Simulation summary

DFT-r2SCAN run on Cu2Fe2Ge4O13 [P21/m] finished: avg. spin mag. moment per Cu (own + induced) = 0.94 μB, avg. spin mag. moment per Fe (own + induced) = 4.93 μB
r2SCAN+rVV10 run on La4Ir2Ag [R-3m], 193Ir Mössbauer parameters finished: iridium quadrupole splitting Δ = -0.47 mm/s, main component Vzz of the EFG tensor at Ir = -3.07 ×10²¹ V/m², electric field gradient asymmetry η at the iridium nucleus = 0.00
r2SCAN with HSE06 band edges run on t-ZrO2, Zr monovacancy, Δμ at the growth limit of lowest defect ΔHf finished: defect formation energy ΔHD,q (q = +1, EF = EV) = 4.51 eV, defect formation energy ΔHD,q (q = -1, EF = EV) = 8.76 eV, defect formation energy ΔHD,q (q = -4, EF = EV) = 13.65 eV
DFT-HSE06 run on Ag2CdGeTe3Se [Cm], Sb on Ge's site finished: transition level ε(+1/0) measured from the VBM = 0.49 eV, transition level ε(+1/0) measured down from the CBM = 0.14 eV
r2SCAN+rVV10 run on SrAuCrTe3 [P21/m] finished: main component Vzz of the EFG tensor at Au = 6.73 ×10²¹ V/m², electric field gradient asymmetry η at the gold nucleus = 0.61, modulus of the gold nuclear quadrupole coupling e²Qq/h = 89.0 MHz, highest-frequency Au NQR line = 47.2 MHz
r2SCAN+rVV10 run on AuSbS2 [R-3m] finished: main component Vzz of the EFG tensor at Au = -46.0 ×10²¹ V/m², electric field gradient asymmetry η at the gold nucleus = 0.00, modulus of the gold nuclear quadrupole coupling e²Qq/h = 608 MHz, highest-frequency Au NQR line = 304 MHz
r2SCAN + SOC run on FeNi12As3 [P4/mmm] finished: Fe orbital magnetic moment (spin quantization axis along c) = 0.051 μB, Fe orbital moment for magnetization along the a axis = 0.049 μB
r2SCAN+rVV10 run on Sb(0001) on Si-ended RuSi(111) (caesium chloride structure) finished: effective work of adhesion min(W_sep, 2γ_metal) = 0.43 J m⁻²
DFT-r2SCAN run on SrCa(CO3)2 [Pmc21], calculated at 300 K finished: lattice thermal conductivity along the a axis = 1.5 W/(m·K), lattice thermal conductivity along the b axis = 1.8 W/(m·K), LTC along the c-axis = 2.0 W/(m·K)
GW (G₀W₀@HSE06) run on CuAuIn2Te4 [I-4] finished: calculated band-gap energy = 0.72 eV
DFT-HSE06 run on amorphous Si4O5N2, C on N's site (remark: this method failed its lab check in oxides; a learned potential made the glass; HSE06 spreads holes too much in silica) finished: σ of ε(+1/0) − E_VBM over sites = 0.62 eV, σ of ε(0/-1) − E_VBM over sites = 0.46 eV
r2SCAN with HSE06 band edges run on matlockite-type SrClF [P4/nmm], H in an interstitial position (remark: further charges may be stable) finished: transition level ε(+1/−1) measured from the VBM = 4.52 eV, transition level ε(+1/−1) measured down from the CBM = 2.85 eV
r2SCAN + SOC run on LaNi2Pd3 [P6/mmm] finished: anisotropy constant K = 0.19 MJ/m³, anisotropy energy E_ani = 0.059 meV per magnetic atom
DFT-r2SCAN run on Bi3(TeO6)(BO3) [P63] finished: rms atomic displacement of bismuth per Cartesian direction at 298 K = 0.083 Å, rms atomic displacement of boron per Cartesian direction at 298 K = 0.083 Å, rms atomic displacement of tellurium per Cartesian direction at 298 K = 0.071 Å, rms atomic displacement of oxygen per Cartesian direction at 298 K = 0.099 Å
r2SCAN+rVV10 run on ZnGeAs2(100) with an InGaAs2(001) [zincblende (100)] overlayer, fit 3 (remark: not checked against measurements) finished: VBO (film − the substrate) = -0.06 eV, CBO (film − the substrate) = -0.41 eV
r2SCAN + SOC run on Fe4Co5 [I4/mmm] finished: Fe orbital magnetic moment (spin quantization axis along c) = 0.055 μB, Fe orbital moment for magnetization along the a axis = 0.054 μB
DFT-r2SCAN run on Ni3AuBi8 [R-3] finished: main component Vzz of the EFG tensor at Au = 7.92 ×10²¹ V/m², electric field gradient asymmetry η at the gold nucleus = 0.00
DFT-r2SCAN run on a-Al0.7Nd0.3O1.5/1L WS2 gate stack (remark: a learned potential made the glass; this method failed its lab check) finished: gate dielectric density = 4.356 g/cm3, high-frequency dielectric constant of the insulator = 3.114
r2SCAN with HSE06 band edges run on monoclinic SrNb2O6, Nb interstitial (remark: further charges may be stable) finished: transition level ε(+5/+3) measured from the VBM = 3.43 eV, transition level ε(+5/+3) measured down from the CBM = 1.10 eV, transition level ε(+3/+2) measured from the VBM = 3.68 eV, transition level ε(+3/+2) measured down from the CBM = 0.85 eV, transition level ε(+2/+1) measured from the VBM = 3.84 eV, transition level ε(+2/+1) measured down from the CBM = 0.69 eV
DFT-r2SCAN run on CaV2O6 [C2/c], calculated at 300 K finished: lattice thermal conductivity along the a axis = 2.4 W/(m·K), lattice thermal conductivity along the b axis = 1.8 W/(m·K), LTC along the c-axis = 4.6 W/(m·K)
DFT-r2SCAN run on CePaN2Se [Cm] finished: E_f = -2.06 eV per atom
r2SCAN + SOC run on Al2CrO5 [C2/c] finished: orbital moment of Cr with magnetisation in the [0.63 0 1] direction = -0.033 μB, orbital moment of Cr with magnetisation in the [−0.93 0 1] direction = -0.021 μB
DFT-r2SCAN run on ScNiPtGa [P-6m2] finished: main component Vzz of the EFG tensor at Pt = -10.6 ×10²¹ V/m², electric field gradient asymmetry η at the platinum nucleus = 0.00
DFT-HSE06 run on rhombohedral LaAlO3, Ca on the La site adjacent to N on the O site (remark: Ca_La–N_O(+6) may not be converged; shallow levels aren't counted) finished: highest stable charge state = 6 e